Calculated properties

CaP7 (calcium phosphide) (P21/c, #14), (001) facet, terminated by CaP over 2 P, from the bulk band edges / DFT (r2SCAN) / VBM depth below vacuum 4.74 eV
orthorhombic barium disilicide, (001) facet, terminated by Ba over 2 Si, from the bulk band edges / hybrid DFT (HSE06) / VBM depth below vacuum 3.22 eV
MnVF5 (manganese vanadium fluoride) (C2/c, #15), (11-2) facet, terminated by 2 F over F, from the bulk band edges / r²SCAN+U / VBM depth below vacuum 6.32 eV
CsB9H14 (cesium tetradecahydrononaborate) (P-1, #2), (100) facet, terminated by H (out of CsH) over half a plane of H, half a plane of H, Cs (out of CsH) and B, from the bulk band edges / hybrid DFT (HSE06) / VBM depth below vacuum 6.18 eV